DFT results

Hf3In3Al2 (space group P-62m) was studied in r2SCAN, where its formation energy equals -0.27 eV/atom.
orthorhombic Tl₂ScIO₈ (space group Cmmm) was studied in r2SCAN, where its formation energy equals -1.18 eV/atom.
Pt7Sn (space group Fm-3m) was studied in r2SCAN, where its formation energy equals -0.19 eV/atom.
trigonal cesium hexafluoroosmate(IV) (space group P-3m1) was studied in r2SCAN, where its formation energy equals -2.54 eV/atom.
Within r2SCAN+rVV10, Ba2LaPaS6 (space group P21/c) is found to have a formation energy of -2.31 eV/atom.
rhombohedral RbNa₂NpBr₆ (space group R3) was studied in r2SCAN+rVV10, where its formation energy equals -1.86 eV/atom.
monoclinic Ba₈Au₂In (space group C2/m) was studied in r2SCAN, where its formation energy equals -0.36 eV/atom.
trigonal AgRhS₂ (space group P3m1) was studied in r2SCAN, where its formation energy equals -0.41 eV/atom.
Within r2SCAN, Y3AsS6 (space group Cmc21) is found to have a formation energy of -1.79 eV/atom.
Within r2SCAN, tetragonal AcHg₂F₈ (space group I422) is found to have a formation energy of -2.46 eV/atom.
monoclinic CaPr₂B₁₀O₁₉ (space group C2) was studied in r2SCAN, where its formation energy equals -2.91 eV/atom.
monoclinic Rb₅Ce₂Cl₁₂ (space group C2/m) was studied in r2SCAN+U, where its formation energy equals -2.32 eV/atom.
tetragonal Sr₂Pt₄AgIn₃ (space group P-4m2) was studied in r2SCAN, where its formation energy equals -0.69 eV/atom.
hexagonal BaLaAu₄ (space group P6/mmm) was studied in r2SCAN, where its formation energy equals -0.86 eV/atom.
Within r2SCAN, cubic HgCr₄Se₈ (space group F-43m) is found to have a formation energy of -0.66 eV/atom.
Within r2SCAN+rVV10, rhombohedral Rb₄Np₃PuS₈ (space group R-3m) is found to have a formation energy of -1.94 eV/atom.
triclinic Ti₂ON₂ (space group P1) was studied in r2SCAN, where its formation energy equals -2.13 eV/atom.
Within r2SCAN, Lu8Te (space group P-62m) is found to have a formation energy of -0.31 eV/atom.
Within r2SCAN, hexagonal Fe₄ZnGaC₂ (space group P-6m2) is found to have a formation energy of 0.12 eV/atom.
SrLa2MgN (space group P4/mmm) was studied in r2SCAN+rVV10, where its formation energy equals -0.61 eV/atom.
Within r2SCAN+rVV10, monoclinic Na₂SrPuBr₈ (space group P2/m) is found to have a formation energy of -1.81 eV/atom.
Within r2SCAN, orthorhombic YScCu₃ (space group Cmcm) is found to have a formation energy of -0.23 eV/atom.
triclinic Sc(OH)Br₂·5H₂O (space group P-1) was studied in r2SCAN+rVV10, where its formation energy equals -1.35 eV/atom.
Within r2SCAN, ZnIrNbO6 (space group P42nm) is found to have a formation energy of -1.75 eV/atom.
rhombohedral Fe₃In₂S₂ (space group R-3m) was studied in r2SCAN, where its formation energy equals -0.26 eV/atom.
Within r2SCAN, tetragonal Ca₂PtCu₃Sn₄ (space group P-4m2) is found to have a formation energy of -0.42 eV/atom.
trigonal MgIr₂Sn₂ (space group P-3m1) was studied in r2SCAN, where its formation energy equals -0.35 eV/atom.
Within r2SCAN, tetragonal ScZr₂InC (space group P4/mmm) is found to have a formation energy of -0.70 eV/atom.
Within r2SCAN+rVV10, orthorhombic C₅H₇BrO₂ (space group P2₁2₁2₁) is found to have a formation energy of -0.30 eV/atom.
tetragonal LaY₂Au₃ (space group P4/mmm) was studied in r2SCAN, where its formation energy equals -0.89 eV/atom.
rhombohedral antimony arsenide (space group R-3m) was studied in r2SCAN+rVV10, where its formation energy equals 0.00 eV/atom.
hexagonal Zr₃Pd₂PtAl₃ (space group P-62m) was studied in r2SCAN, where its formation energy equals -0.90 eV/atom.